Al3Cu2 [P-3m1, No. 164], -1.6% isotropic strain within the (10-10) plane by MN15-L → calculated E_gap 0.0 eV
C8H28F6N2O4V2 [P-1, No. 2], at 2 GPa by HSE06+D3(BJ) → calculated E_gap 4.5 eV
In6CN2 [C2/m, No. 12] by PBEsol → calculated E_gap 0.0 eV
Au8In2SnPbSb4 [Cmmm], +3% shear strain between [100] and [010] by HSEsol+SOC → calculated E_gap 0.0 eV
SbAsTe3 [P1, No. 1] by HSE06 → calculated E_gap 0.4 eV
InAl2As3 [Cmc21, No. 36], under uniaxial strain of +0.75% in the [001] direction by PBEsol → calculated E_gap 1.1 eV
SnZrTiS6 [R3, No. 146] by LDA → calculated E_gap 0.2 eV
VSeTe [P3m1, No. 156] by rev-vdW-DF2 → calculated E_gap 0.0 eV
Mo2SnS3Se3 [P3m1, No. 156] by HSE06+D3(BJ) → calculated E_gap 0.0 eV
GaNb3N [Cmcm, No. 63], (001)-plane biaxial strain: +1.6%, cell clamped out of plane by optB88-vdW → calculated E_gap 0.0 eV
LaAuCu2 [Amm2] by HLE17 → calculated E_gap 0.0 eV
CuBiO2 [R-3m, No. 166] by HSE06 → calculated E_gap 1.7 eV
C2H9N4O4As [Cc, No. 9], at 1.5 GPa by DD-r²SCANH → calculated E_gap 8.4 eV
Cd2BaRb2Se4 [C2/m, No. 12] by PBEsol → calculated E_gap 1.2 eV
HfBaSb2O8 [P-3m1, No. 164] by HSE06 → calculated E_gap 4.3 eV
C4H8Cl2N8Zn [P21/c, No. 14], at 6 GPa by r²SCAN-L → calculated E_gap 4.4 eV